Computed values

YCuTe2 in P-3m1 | AM05+U | shear modulus (Hill average) 26.34 GPa | Young's modulus (Hill average) 68.62 GPa | elastic constant C11 92.85 GPa | elastic constant C12 35.10 GPa | elastic constant C13 38.22 GPa
AuPt3Ce4 in Pmm2, #25 | PET-OMat-S (machine-learned potential) | shear modulus (Hill average) 21.31 GPa | Young's modulus (Hill average) 58.98 GPa | Poisson's ratio (Hill average) 0.384 | longitudinal speed of sound in a polycrystal 3.132 km/s | transverse speed of sound in a polycrystal 1.360 km/s | elastic Debye temperature 158.2 K
V2CoBa3O9 in P-3m1, #164 | PET-OMat-S (machine-learned potential) | shear modulus (Hill average) 68.29 GPa | Young's modulus (Hill average) 173.8 GPa | elastic constant C11 242.2 GPa | elastic constant C12 79.98 GPa | elastic constant C13 60.27 GPa | elastic constant C33 261.6 GPa
SnCu8Ca4GeAs6 in I-42m, #121 | PET-OMAD-S (machine-learned potential) | shear modulus (Hill average) 32.11 GPa | Young's modulus (Hill average) 85.18 GPa | elastic constant C11 122.7 GPa | elastic constant C12 54.50 GPa | elastic constant C13 60.32 GPa | elastic constant C33 143.0 GPa
InRh6Ir in P4/mmm, #123 | HSE06 | shear modulus (Hill average) 140.5 GPa | Young's modulus (Hill average) 357.4 GPa | elastic constant C11 420.9 GPa | elastic constant C12 189.8 GPa | elastic constant C13 185.5 GPa | elastic constant C33 391.3 GPa
Cu2Co5V in I4/mmm, #139 | SevenNet-0 (machine-learned potential) | shear modulus (Hill average) 50.37 GPa | Young's modulus (Hill average) 137.4 GPa | elastic constant C11 206.9 GPa | elastic constant C12 160.2 GPa | elastic constant C13 146.7 GPa | elastic constant C33 195.0 GPa
Sc3HfCd4 in P4/mmm, on the lattice of Sc3HfZn4 | MACE-MPA-0 (machine-learned potential) | shear modulus (Hill average) 41.11 GPa | Young's modulus (Hill average) 113.1 GPa | elastic constant C11 158.7 GPa | elastic constant C12 147.1 GPa | elastic constant C13 148.3 GPa | elastic constant C33 165.4 GPa
GaZr2Se4 in P2/m, #10 | MACE-MPA-0 (machine-learned potential) | shear modulus (Hill average) 19.23 GPa | Young's modulus (Hill average) 44.15 GPa | Poisson's ratio (Hill average) 0.148 | longitudinal speed of sound in a polycrystal 2.996 km/s | transverse speed of sound in a polycrystal 1.926 km/s | elastic Debye temperature 212.6 K
MoNi2 in P6_3/mmc, #194 | SevenNet-0 (machine-learned potential) | shear modulus (Hill average) 68.58 GPa | Young's modulus (Hill average) 187.9 GPa | elastic constant C11 352.9 GPa | elastic constant C12 189.8 GPa | elastic constant C13 178.6 GPa | elastic constant C33 366.8 GPa
Ir4FeCa2Ge3 in P-4m2, #115 | PET-OMat-S (machine-learned potential) | shear modulus (Hill average) 45.51 GPa | Young's modulus (Hill average) 122.8 GPa | elastic constant C11 179.6 GPa | elastic constant C12 101.9 GPa | elastic constant C13 116.2 GPa | elastic constant C33 204.6 GPa
beta-Bi2O3 | PBEsol | shear modulus (Hill average) 29.52 GPa | Young's modulus (Hill average) 66.10 GPa | elastic constant C11 55.23 GPa | elastic constant C12 12.87 GPa | elastic constant C13 10.73 GPa; vs experiment: Bi2O3 (β (tetragonal)): Young's modulus = 90 GPa (490 nm film on fused quartz, (021) oriented, nanoindentation)
TiHfO4 in Cmmm, #65, on the lattice of HfGeO4 | BEEF-vdW | shear modulus (Hill average) 104.2 GPa | Young's modulus (Hill average) 274.0 GPa | Poisson's ratio (Hill average) 0.315 | longitudinal speed of sound in a polycrystal 7.370 km/s | transverse speed of sound in a polycrystal 3.830 km/s